PBE0-D3(BJ) on r²SCAN+rVV10 geometries gives the reaction Si-OH + HBr → Si-Br + H2O of one molecule with one Si-OH bond in amorphous Si$_{36}$O$_{75}$H$_6$ cell representing SiO$_2$ with one OH per six silicon atoms (attack at Si with 4 O nearest neighbors, breaking a typical 1.61 Å bond to O, which has 1 H and 1 Si as neighbors and a bond angle of 121°) (remark: the glass is a bond-switching model; the highest of 2 saddles; a higher saddle may lie on the way) a calculated gap of the cell at Γ (at the transition state) of 6.83 eV.